Compound & Space group & Theory & Volume [Å³/atom] \\
\hline
Zr2TaWC4 & #2 & SevenNet-l3i5 (machine-learned potential) & 12 \\